We ran linear response in r2SCAN on RaAu (space group Pm-3m) and found that its electron-phonon mass enhancement parameter λ at the r2SCAN level is 0.58.
We ran linear response in r2SCAN on LaBi<sub>2</sub> (space group Cmce) and found that its electron-phonon mass enhancement parameter λ at the r2SCAN level is 0.34.